At the r2SCAN meta-GGA level, amorphous Si24.8Ca12.8O62.4 (remark: a learned potential made the glass) shows a static dielectric constant ε_0 of 7.03.

At the r2SCAN meta-GGA level, amorphous Ta10.3Y10Hf6.7Si6.3O66.7 (remark: a learned potential made the glass) shows a static dielectric constant ε_0 of 14.3.

At the r2SCAN meta-GGA level, amorphous silicon-carbon-oxygen-hydrogen (58 at.% Si, 22 at.% C, 8 at.% O and 12 at.% H, 2.474 g/cm3) (remark: a learned potential made the glass) shows a static dielectric constant ε_0 of 12.9.

According to r2SCAN meta-GGA, amorphous Si12.8Ge9.5B7.1P4.4O66.2 (remark: a learned potential made the glass) has a static dielectric constant ε_0 of 4.68.

According to r2SCAN meta-GGA, amorphous Ta19.6Si7.7Nb2.4O70.3 (remark: a learned potential made the glass) has a static dielectric constant ε_0 of 13.2.

At the r2SCAN meta-GGA level, amorphous Ge84Al16 oxide (remark: a learned potential made the glass) shows a static dielectric constant ε_0 of 6.30.

At the r2SCAN meta-GGA level, amorphous In18.6Si9.8Ge8O63.6 (remark: a learned potential made the glass) shows a static dielectric constant ε_0 of 10.7.

According to r2SCAN meta-GGA, amorphous arsenic-antimony-tellurium (20 at.% As, 34 at.% Sb and 46 at.% Te) (remark: a learned potential made the glass) has a static dielectric constant ε_0 of 37.5.